Task: estimate the r2SCAN result for substitutional Si on the Ga site at the P core of the Lomer edge dislocation in gallium phosphide (GaP) [F-43m] (Burgers vector 1/2⟨110⟩, line along ⟨110⟩, glide plane (001), core structure: 5/7 ring, one defect per 15.4 Å of line) (remark: the crystal between the cell's cores is strongly sheared).
Answer: nearest-neighbour distance of Si in the bulk, charge state +1 2.29 Å and net charge on the silicon atom from Löwdin population analysis, for the bulk defect with total charge +1 0.47 e

Task: estimate the r2SCAN result for Si on As's site at the As core of the 30° Shockley partial in AlAs [F-43m] (Burgers vector 1/6⟨112⟩, line along ⟨110⟩, glide plane (111), core structure: glide set, with its core atoms paired along the line, one defect per 16.1 Å of line).
Answer: distance between Si and its closest neighboring atom at the core, charge -1 2.38 Å, Löwdin atomic charge of Si at the dislocation core (defect charge state -1) -0.19 e, distance from the dislocation core center to the most stable site, q = -1 0.9 Å and excess Voronoi cell volume in the defect-free core at its preferred segregation site (charge state -1) 5.5 %